cubic BAs, Mg_i center, charge +2, no free-carrier scattering by HSE06 (partly with r²SCAN force constants) + T-matrix and Boltzmann transport (remark: the same calculation in r2SCAN missed its lab check on dopants that give free carriers; from a small supercell, whose images affect the defect strongly) => κph (T = 300 K, n_def = 1 × 10¹⁷ cm⁻³) 1580 W/(m K), κ_lat(300 K) at a defect concentration of 1×10¹⁸ cm⁻³ 1280 W/(m K), κph (T = 300 K, n_def = 1 × 10¹⁹ cm⁻³) 562 W/(m K), lattice thermal conductivity at 300 K for a defect concentration of 1 × 10²⁰ cm⁻³ 183 W/(m K), lattice thermal conductivity at 300 K for a defect concentration of 1 × 10²¹ cm⁻³ 78.3 W/(m K)
zinc-blende InP [F-43m], Li on In's site, charge -2, no free-carrier scattering, 1e20 defects/cm³ by r²SCAN + T-matrix and Boltzmann transport (remark: this method missed its lab check on dopants that give free carriers; the change in the bonds probably reaches beyond the atoms calculated) => lattice thermal conductivity κL at 300 K in the mass-only approximation for defect scattering 33.0 W/(m K)
ZnInGaO4 [R3m], Fe on Ga's site, ordered model, charge +1, 4 unpaired electrons, no free-carrier scattering, 1e20 defects/cm³, averaged over directions by HSE06 (partly with r²SCAN force constants) + T-matrix and Boltzmann transport (remark: the same calculation in r2SCAN missed its lab check on dopants that give free carriers; the defect's scattering is probably a little low; leaves out scattering by the defect's spin or reorientation; the change in the bonds probably reaches beyond the atoms calculated; the real, disordered material conducts heat much less well) => κL (300 K, defect IFC perturbation only) 24.3 W/(m K)
zinc-blende GaP [F-43m], vacancy on P's site, charge +1, no free-carrier scattering, 1e20 defects/cm³ by HSE06 (partly with r²SCAN force constants) + T-matrix and Boltzmann transport (remark: the same calculation in r2SCAN missed its lab check on dopants that give free carriers; the defect's scattering is probably a little low; a lower structure may have been missed; this charge state may not be the stable one; rough, as an atom is too loosely held to be harmonic) => lattice thermal conductivity (T = 300 K, boundary mean free path Λb = 20 nm) 5.88 W/(m K), lattice thermal conductivity (T = 300 K, boundary mean free path Λb = 100 nm) 10.5 W/(m K), lattice thermal conductivity (T = 300 K, boundary mean free path Λb = 1000 nm) 14.6 W/(m K)
zinc blende GaAs, Cu_i center, charge +1, no free-carrier scattering by r²SCAN + T-matrix and Boltzmann transport (remark: this method missed its lab check on dopants that give free carriers; the defect's scattering is probably a little low; rough, as an atom is too loosely held to be harmonic) => κph (T = 300 K, n_def = 1 × 10¹⁷ cm⁻³) 42.5 W/(m K), κ_lat(300 K) at a defect concentration of 1×10¹⁸ cm⁻³ 42.1 W/(m K), κph (T = 300 K, n_def = 1 × 10¹⁹ cm⁻³) 39.2 W/(m K), lattice thermal conductivity at 300 K for a defect concentration of 1 × 10²⁰ cm⁻³ 27.1 W/(m K), lattice thermal conductivity at 300 K for a defect concentration of 1 × 10²¹ cm⁻³ 11.6 W/(m K)
diamond-cubic Ge [Fd-3m], substitutional vanadium dopant, charge -1, 2 unpaired electrons, no free-carrier scattering, 1e20 defects/cm³ by r²SCAN + T-matrix and Boltzmann transport (remark: this method missed its lab check on dopants that give free carriers; leaves out scattering by the defect's spin or reorientation) => lattice thermal conductivity κL at 300 K in the mass-only approximation for defect scattering 58.6 W/(m K), κL (300 K, defect IFC perturbation only) 38.9 W/(m K)
β-Si3N4 [P63/m], Ca on Si's site, charge -2, no free-carrier scattering, 1e20 defects/cm³, averaged over directions by r²SCAN + T-matrix and Boltzmann transport (remark: this method missed its lab check on dopants that give free carriers; the defect's scattering is probably a little low; this method makes the pure crystal's conductivity far too high) => κL (300 K, defect IFC perturbation only) 58.3 W/(m K)
4H-SiC [P63mc], Br on C's site, 4H polytype, hexagonal (h) C site, charge +3, no free-carrier scattering, 1e20 defects/cm³ by r²SCAN + T-matrix and Boltzmann transport (remark: this method missed its lab check on dopants that give free carriers; the defect's scattering is probably a little low) => κL (⊥ c, 300 K) 173 W/(m K), lattice thermal conductivity along the c axis at 300 K 153 W/(m K)
zinc-blende BP [F-43m], interstitial O, neutral by r²SCAN + T-matrix and Boltzmann transport (remark: this method missed its lab check; rough, as an atom is too loosely held to be harmonic) => κph (T = 300 K, n_def = 1 × 10¹⁷ cm⁻³) 472 W/(m K), κ_lat(300 K) at a defect concentration of 1×10¹⁸ cm⁻³ 462 W/(m K), κph (T = 300 K, n_def = 1 × 10¹⁹ cm⁻³) 402 W/(m K), lattice thermal conductivity at 300 K for a defect concentration of 1 × 10²⁰ cm⁻³ 239 W/(m K), lattice thermal conductivity at 300 K for a defect concentration of 1 × 10²¹ cm⁻³ 85.4 W/(m K)
α-Al2O3 [R-3c], As_O center, charge +5, As relaxed off the site, like an interstitial beside a vacancy, no free-carrier scattering, averaged over directions by HSE06 (partly with r²SCAN force constants) + T-matrix and Boltzmann transport (remark: the same calculation in r2SCAN missed its lab check on dopants that give free carriers; the defect's scattering is probably a little low; rough, as an atom is too loosely held to be harmonic) => κph (T = 300 K, n_def = 1 × 10¹⁷ cm⁻³) 37.3 W/(m K), κ_lat(300 K) at a defect concentration of 1×10¹⁸ cm⁻³ 36.7 W/(m K), κph (T = 300 K, n_def = 1 × 10¹⁹ cm⁻³) 32.9 W/(m K), lattice thermal conductivity at 300 K for a defect concentration of 1 × 10²⁰ cm⁻³ 19.3 W/(m K)
wurtzite ZnO, Hf_Zn center, charge +2, no free-carrier scattering, 1e20 defects/cm³, averaged over directions by r²SCAN + T-matrix and Boltzmann transport (remark: this method missed its lab check on dopants that give free carriers; the defect's scattering is probably a little low; the change in the bonds probably reaches beyond the atoms calculated) => lattice thermal conductivity (T = 300 K, boundary mean free path Λb = 20 nm) 8.69 W/(m K), lattice thermal conductivity (T = 300 K, boundary mean free path Λb = 100 nm) 14.4 W/(m K), lattice thermal conductivity (T = 300 K, boundary mean free path Λb = 1000 nm) 19.7 W/(m K)
wurtzite AlN, As_Al center, neutral, averaged over directions by PBEsol (partly with r²SCAN force constants) + T-matrix and Boltzmann transport (remark: the same calculation in r2SCAN missed its lab check) => κph (T = 300 K, n_def = 1 × 10¹⁷ cm⁻³) 311 W/(m K), κ_lat(300 K) at a defect concentration of 1×10¹⁸ cm⁻³ 296 W/(m K), κph (T = 300 K, n_def = 1 × 10¹⁹ cm⁻³) 230 W/(m K), lattice thermal conductivity at 300 K for a defect concentration of 1 × 10²⁰ cm⁻³ 106 W/(m K), lattice thermal conductivity at 300 K for a defect concentration of 1 × 10²¹ cm⁻³ 31.8 W/(m K)
cubic AlP, Si_i center, charge +2, no free-carrier scattering, 1e20 defects/cm³ by PBEsol (partly with r²SCAN force constants) + T-matrix and Boltzmann transport (remark: the same calculation in r2SCAN missed its lab check on dopants that give free carriers; the defect's scattering is probably a little low) => lattice thermal conductivity (T = 300 K, boundary mean free path Λb = 20 nm) 8.53 W/(m K), lattice thermal conductivity (T = 300 K, boundary mean free path Λb = 100 nm) 15.2 W/(m K), lattice thermal conductivity (T = 300 K, boundary mean free path Λb = 1000 nm) 23.2 W/(m K)
β-Ga2O3, Sc_Ga center, octahedral Ga site, neutral, 1e20 defects/cm³, averaged over directions by r²SCAN + T-matrix and Boltzmann transport (remark: this method missed its lab check) => lattice thermal conductivity (T = 300 K, boundary mean free path Λb = 20 nm) 6.00 W/(m K), lattice thermal conductivity (T = 300 K, boundary mean free path Λb = 100 nm) 9.89 W/(m K), lattice thermal conductivity (T = 300 K, boundary mean free path Λb = 1000 nm) 15.0 W/(m K)
zinc blende GeSi, Se_Ge center, ordered model, charge +1, 1 unpaired electron, no free-carrier scattering, 1e20 defects/cm³ by HSE06 (partly with r²SCAN force constants) + T-matrix and Boltzmann transport (remark: the same calculation in r2SCAN missed its lab check on dopants that give free carriers; leaves out scattering by the defect's spin or reorientation; from a small supercell, whose images affect the defect strongly; the real, disordered material conducts heat much less well) => lattice thermal conductivity κL at 300 K in the mass-only approximation for defect scattering 131 W/(m K), κL (300 K, defect IFC perturbation only) 43.1 W/(m K)
c-Si, Y_Si center, charge +1, Y relaxed off the site, no free-carrier scattering by r²SCAN + T-matrix and Boltzmann transport (remark: this method missed its lab check on dopants that give free carriers; rough, as its electronic state depends on the k-points; sensitive to a small gap between the defect's levels) => κph (T = 300 K, n_def = 1 × 10¹⁷ cm⁻³) 163 W/(m K), κ_lat(300 K) at a defect concentration of 1×10¹⁸ cm⁻³ 153 W/(m K), κph (T = 300 K, n_def = 1 × 10¹⁹ cm⁻³) 116 W/(m K), lattice thermal conductivity at 300 K for a defect concentration of 1 × 10²⁰ cm⁻³ 53.8 W/(m K)
diamond (C), As_C center, charge +1, no free-carrier scattering by PBEsol (partly with r²SCAN force constants) + T-matrix and Boltzmann transport (remark: the same calculation in r2SCAN missed its lab check on dopants that give free carriers; from a small supercell, whose images affect the defect strongly) => κph (T = 300 K, n_def = 1 × 10¹⁷ cm⁻³) 2290 W/(m K), κ_lat(300 K) at a defect concentration of 1×10¹⁸ cm⁻³ 2140 W/(m K), κph (T = 300 K, n_def = 1 × 10¹⁹ cm⁻³) 1520 W/(m K), lattice thermal conductivity at 300 K for a defect concentration of 1 × 10²⁰ cm⁻³ 592 W/(m K)
cubic In2O3, F_i center, charge -1, no free-carrier scattering by PBEsol (partly with r²SCAN force constants) + T-matrix and Boltzmann transport (remark: the same calculation in r2SCAN missed its lab check on dopants that give free carriers; the defect's scattering is probably a little low) => κph (T = 300 K, n_def = 1 × 10¹⁷ cm⁻³) 12.8 W/(m K), κ_lat(300 K) at a defect concentration of 1×10¹⁸ cm⁻³ 12.8 W/(m K), κph (T = 300 K, n_def = 1 × 10¹⁹ cm⁻³) 12.7 W/(m K), lattice thermal conductivity at 300 K for a defect concentration of 1 × 10²⁰ cm⁻³ 12.0 W/(m K), lattice thermal conductivity at 300 K for a defect concentration of 1 × 10²¹ cm⁻³ 8.72 W/(m K)
monoclinic HfO2, Mg_Hf center, charge -2, no free-carrier scattering, 1e20 defects/cm³, axes a < b < c by r²SCAN + T-matrix and Boltzmann transport (remark: this method missed its lab check on dopants that give free carriers; the defect's scattering is probably a little low; the host's anharmonic force constants fit less well than usual) => lattice thermal conductivity κ_lat in the [100] direction at 300 K 11.0 W/(m K), b-axis lattice thermal conductivity κ_lat at 300 K 12.2 W/(m K), phonon thermal conductivity normal to the (001) plane at 300 K 9.51 W/(m K)
hexagonal GaN, K_Ga center, charge -2, no free-carrier scattering, 1e20 defects/cm³, averaged over directions by HSE06 (partly with r²SCAN force constants) + T-matrix and Boltzmann transport (remark: the same calculation in r2SCAN missed its lab check on dopants that give free carriers) => lattice thermal conductivity κL at 300 K in the mass-only approximation for defect scattering 193 W/(m K)
zinc blende GaSb, B_Sb center, charge -2, no free-carrier scattering, 1e20 defects/cm³ by PBEsol (partly with r²SCAN force constants) + T-matrix and Boltzmann transport (remark: the same calculation in r2SCAN missed its lab check on dopants that give free carriers; the defect's scattering is probably a little low; the host's gap nearly or wholly closes in this functional) => lattice thermal conductivity (T = 300 K, boundary mean free path Λb = 20 nm) 3.11 W/(m K), lattice thermal conductivity (T = 300 K, boundary mean free path Λb = 100 nm) 6.14 W/(m K), lattice thermal conductivity (T = 300 K, boundary mean free path Λb = 1000 nm) 12.1 W/(m K)
cassiterite (SnO2), Ge_Sn center, neutral, 1e20 defects/cm³, averaged over directions by r²SCAN + T-matrix and Boltzmann transport (remark: this method missed its lab check) => lattice thermal conductivity κL at 300 K in the mass-only approximation for defect scattering 44.2 W/(m K), κL (300 K, defect IFC perturbation only) 44.1 W/(m K)
wurtzite InN [P63mc], Ge on In's site, charge +1, no free-carrier scattering, 1e20 defects/cm³ by PBEsol (partly with r²SCAN force constants) + T-matrix and Boltzmann transport (remark: the same calculation in r2SCAN missed its lab check on dopants that give free carriers; the defect's scattering is probably a little low; the host's gap nearly or wholly closes in this functional) => κL (⊥ c, 300 K) 66.0 W/(m K), lattice thermal conductivity along the c axis at 300 K 69.6 W/(m K)
c-BN, P_i center, charge +3, no free-carrier scattering, 1e20 defects/cm³ by PBEsol (partly with r²SCAN force constants) + T-matrix and Boltzmann transport (remark: the same calculation in r2SCAN missed its lab check on dopants that give free carriers; the defect's scattering is probably a little low; from a small supercell, whose images affect the defect strongly) => lattice thermal conductivity (T = 300 K, boundary mean free path Λb = 20 nm) 48.3 W/(m K), lattice thermal conductivity (T = 300 K, boundary mean free path Λb = 100 nm) 99.0 W/(m K), lattice thermal conductivity (T = 300 K, boundary mean free path Λb = 1000 nm) 168 W/(m K)